Relaxed structures from a DFT study of N on O's site in GeO2 (P42/mnm)

They can include metastable forms and reference structures, such as a clean host or a free molecule. Learned potentials proposed many of the starting structures, and made any amorphous part.

A periodic cell (Ge48NO95, charge -1), relaxed in HSE06:
144
Lattice="0 8.8233 8.6103 8.8233 0 -8.6103 0 8.8233 -8.6103" pbc="T T T"
N 7.468 7.468 -14.351
Ge 8.755 8.755 -14.351
Ge 6.65 6.65 -12.952
O 7.99 9.713 -12.89
Ge 6.628 11.023 -12.913
O 7.479 7.48 -11.461
Ge 4.402 8.825 -11.483
O 5.76 10.181 -11.478
O 7.465 11.893 -11.475
Ge 8.819 13.236 -11.479
Ge 6.619 6.619 -10.059
O 7.97 5.262 -10.047
O 5.262 7.97 -10.047
O 3.558 9.678 -10.046
O 7.973 9.682 -10.041
Ge 6.616 11.027 -10.045
O 5.268 12.384 -10.042
O 7.97 14.085 -10.044
O 7.465 3.07 -8.617
Ge 4.414 4.414 -8.612
Ge 8.819 4.413 -8.613
O 5.765 5.765 -8.615
O 3.07 7.465 -8.617
O 7.471 7.471 -8.611
Ge 4.413 8.819 -8.613
O 5.763 10.169 -8.611
O 3.06 11.883 -8.607
O 7.472 11.87 -8.613
Ge 4.42 13.244 -8.606
O 5.773 14.597 -8.594
O 7.99 0.889 -7.201
Ge 6.628 2.199 -7.179
O 5.268 3.559 -7.177
O 3.559 5.268 -7.177
O 7.967 5.267 -7.176
Ge 2.199 6.627 -7.179
Ge 6.618 6.618 -7.179
O 0.889 7.99 -7.201
O 5.267 7.967 -7.176
O 3.559 9.672 -7.178
O 7.968 9.674 -7.176
Ge 2.196 11.019 -7.169
Ge 6.614 11.029 -7.176
O 5.259 12.367 -7.18
O 7.973 14.046 -7.192
Ge 6.65 15.473 -7.14
O 5.768 1.354 -5.741
O 3.062 3.062 -5.741
O 7.467 3.067 -5.741
Ge 4.411 4.411 -5.741
Ge 8.82 4.408 -5.741
O 1.354 5.768 -5.741
O 5.765 5.765 -5.741
O 3.067 7.467 -5.741
O 7.471 7.471 -5.741
Ge 4.408 8.82 -5.741
O 1.344 10.167 -5.741
O 5.762 10.169 -5.741
O 3.059 11.882 -5.741
O 7.472 11.871 -5.741
Ge 4.418 13.241 -5.741
Ge 8.821 13.24 -5.741
O 5.73 14.553 -5.741
O 3.548 0.866 -4.308
Ge 2.207 2.207 -4.306
O 0.866 3.548 -4.308
O 5.268 3.559 -4.305
O 3.559 5.268 -4.305
O 7.967 5.267 -4.306
Ge 2.199 6.627 -4.303
Ge 6.618 6.618 -4.303
O 0.889 7.99 -4.28
O 5.267 7.967 -4.306
O 3.559 9.672 -4.304
O 7.968 9.674 -4.306
Ge 2.196 11.019 -4.313
Ge 6.614 11.029 -4.306
O 0.849 12.383 -4.304
O 5.259 12.367 -4.301
O 7.974 14.046 -4.29
O 3.544 14.082 -4.301
Ge 2.205 15.437 -4.306
O 5.222 16.797 -4.29
O 3.063 3.063 -2.867
Ge 0.002 4.402 -2.873
Ge 4.414 4.414 -2.87
O 1.357 5.76 -2.867
O 5.765 5.765 -2.866
O 3.07 7.465 -2.864
O 7.471 7.471 -2.87
Ge 0.003 8.826 -2.869
Ge 4.412 8.819 -2.868
O 1.357 10.181 -2.862
O 5.763 10.169 -2.87
O 3.06 11.883 -2.875
O 7.472 11.87 -2.868
Ge 4.42 13.244 -2.876
O 1.346 14.586 -2.87
O 5.773 14.597 -2.887
O 3.047 16.296 -2.868
Ge 2.211 2.211 -1.432
O 0.855 3.558 -1.436
O 3.561 5.267 -1.432
Ge 2.203 6.616 -1.435
Ge 6.619 6.619 -1.422
O 0.858 7.973 -1.43
O 5.262 7.97 -1.434
O 3.558 9.678 -1.435
O 7.973 9.682 -1.441
Ge 2.211 11.034 -1.439
Ge 6.616 11.027 -1.436
O 0.855 12.381 -1.435
O 5.268 12.384 -1.439
O 3.561 14.091 -1.439
Ge 2.203 15.44 -1.436
O 0.858 16.796 -1.441
Ge 0.003 0.003 -0.002
O 1.357 1.357 -0.009
O 1.346 5.763 -0.001
O 3.047 7.472 -0.003
O 7.479 7.479 -0.02
Ge 0.001 8.824 -0.001
Ge 4.402 8.825 0.002
O 1.354 10.177 -0.002
O 5.76 10.181 -0.004
O 3.063 11.886 -0.004
Ge 0.002 13.225 0.002
O 1.357 14.583 -0.004
O 0.849 3.559 1.433
O 3.544 5.259 1.43
Ge 2.205 6.614 1.434
O 0.851 7.968 1.435
O 5.222 7.973 1.419
O 3.548 9.69 1.437
Ge 2.207 11.03 1.435
O 0.866 12.371 1.437
O 1.346 5.762 2.87
O 3.048 7.472 2.87
Ge 0.001 8.824 2.87
Ge 4.417 8.821 2.87
O 1.35 10.173 2.87
O 0.851 7.968 4.304
Ge 0.001 8.824 5.74
O 1.354 10.177 5.742
